Computed values

ordered Cd₀.₅Zn₀.₅S (space group P-4m2) by DFT (PBE) (remark: doubtful: it includes the strain energy of another functional's geometry) -> relative energy vs. the Pm polymorph -10.97 meV/atom